We ran r2SCAN meta-GGA on Au2 K1 O4 P1 (I-42m) and found that its unit-cell edge length a is 5.932 Å, its c is 6.596 Å, its density is 7.554 g/cc and its nearest-neighbor distance averaged over all atoms is 1.907 Å.
When rock-salt vanadium nitride (pressurized to 16 GPa) is calculated with r2SCAN meta-GGA, the D(E) averaged from about 0.2 eV below to about 0.2 eV above EF is 0.755 states/eV per atom and the average electron speed at the Fermi level is 4.725 10⁵ m/s.